DFT results

Calculations on Br₄LiY (C2/m) with PET-MAD-S 1.6+D3(BJ) (machine-learned potential) yield a formation energy of -2.19 eV/atom.